Calculated properties

ordered Ba₀.₂₅Sr₀.₇₅O₂ (space group #71); DFT (r2SCAN) (remark: doubtful: the cell and its end members may not have kept one structure); E_mix (ref. BaO₂ and SrO₂, both I4/mmm) 17.55 meV per atom
BaSrO4 (space group Cmmm); DFT (r2SCAN); E_mix (ref. BaO₂ and SrO₂, both I4/mmm) 33.21 meV per atom